CsSc3Te4 in P-3m1 by DFT (PBEsol) → surface energy γ of the lowest-energy face in its most stable termination 0.32 J/m^2, electron work function for the energetically most favorable surface orientation and termination 1.63 eV
Ce2HfO5 in C2/c, monoclinic by DFT (r2SCAN) → bulk modulus B 146 GPa
Cs3Sc7Zr3S15 in Cm, monoclinic, (010) surface plane by DFT (r2SCAN) → surface energy per unit area 0.73 J/m^2
ZnP2 in P21/c by DFT (r2SCAN) → ρ_calc 3.61 g/cm^3, energy relative to competing phases 25 meV per atom, cohesive energy per atom 3.05 eV/atom [lab value: ZnP2 (phase not stated): density 3.51 g/cm³]
Ta2WPt in P4/nmm, tetragonal by DFT (r2SCAN) → atomic volume 16.8 Å3/atom
TiVN2 in R-3m, rhombohedral by DFT (PBEsol) → bulk modulus B 323 GPa
Mg11PtW12O48 in C2, monoclinic by r²SCANh → net spin moment 0.00 μ_B/atom
monoclinic promethia by DFT (r2SCAN) → ρ_calc 7.34 g/cm^3, energy relative to competing phases 11 meV per atom [lab value: density 7.354 g/cm³ (monoclinic)]